Calculated properties

[PET-OMAD-S (machine-learned potential)] tetragonal TaSi2C3 (I-4m2): single-crystal elastic constant C44 = 68.25 GPa, ν_H = 0.324, longitudinal wave velocity of the polycrystalline aggregate = 6.969 km s⁻¹, transverse acoustic velocity v_T in polycrystalline form = 3.555 km s⁻¹, Θ_D (elastic) = 523.9 K
[PET-OMat-S (machine-learned potential)] tetragonal ScFeAl2 (P4/mmm) (remark: doubtful: it relaxed to a cell whose proportions differ from the given one's by over 8%): single-crystal elastic constant C44 = 88.16 GPa, ν_H = 0.229, longitudinal wave velocity of the polycrystalline aggregate = 6.809 km s⁻¹, transverse acoustic velocity v_T in polycrystalline form = 4.038 km s⁻¹, Θ_D (elastic) = 534.7 K
[r²SCAN] tetragonal Mn5Si (P4/mmm) (remark: doubtful: it relaxed to a cell whose proportions differ from the given one's by over 8%): single-crystal elastic constant C44 = 78.63 GPa, highest spin moment of any atom = 3.833 Bohr magnetons
[PET-OMat-S (machine-learned potential)] Rb2LiCrI6 (P-3m1): single-crystal elastic constant C44 = 0.56 GPa, ν_H = 0.345
[PET-OMat-S (machine-learned potential)] tetragonal YTi2Ga2 (I4/mmm): single-crystal elastic constant C44 = 54.87 GPa, ν_H = 0.327
[PET-OMat-S (machine-learned potential)] trigonal TiVN (P3m1): single-crystal elastic constant C44 = 64.82 GPa, ν_H = 0.304, longitudinal wave velocity of the polycrystalline aggregate = 7.546 km s⁻¹, transverse acoustic velocity v_T in polycrystalline form = 4.002 km s⁻¹, Θ_D (elastic) = 589.7 K
[MACE-MPA-0 (machine-learned potential)] rhombohedral Ag4CoIr3Te8 (R-3m): single-crystal elastic constant C44 = 10.36 GPa, max. Γ phonon freq. (computed cell) = 231.7 cm⁻¹, ν_H = 0.362
[PET-OMAD-S (machine-learned potential)] tetragonal Ir2CuZn (P4mm): single-crystal elastic constant C44 = 122.2 GPa, ν_H = 0.264, longitudinal wave velocity of the polycrystalline aggregate = 4.733 km s⁻¹, transverse acoustic velocity v_T in polycrystalline form = 2.680 km s⁻¹, Θ_D (elastic) = 374.7 K